Computed values

Fe2PtAu (space group Pmmm) by r2SCAN -> resistivity × MFP, worst axis 14.4 ×10⁻¹⁶ Ω m², transport spin polarization Pt 55 %
MgZr2Ru5B2 (space group P4/mbm) by r2SCAN -> resistivity × MFP, worst axis 21.0 ×10⁻¹⁶ Ω m²
ScRhGe (space group Pnma) by r2SCAN -> resistivity × MFP, worst axis 35.4 ×10⁻¹⁶ Ω m²
BiPdSe (space group P3m1) by r2SCAN -> resistivity × MFP, worst axis 19.6 ×10⁻¹⁶ Ω m²
NdGa6 (space group P4/nbm) by r2SCAN -> resistivity × MFP, worst axis 54.2 ×10⁻¹⁶ Ω m²
Y3MgRu (space group Fmmm) by r2SCAN -> resistivity × MFP, worst axis 30.8 ×10⁻¹⁶ Ω m², transport spin polarization Pt -17 %
La2Pt4GaSb3 (space group P-4m2) by r2SCAN -> resistivity × MFP, worst axis 28.9 ×10⁻¹⁶ Ω m²
Sr3In3Al (space group C2/m) by r2SCAN -> resistivity × MFP, worst axis 68.9 ×10⁻¹⁶ Ω m²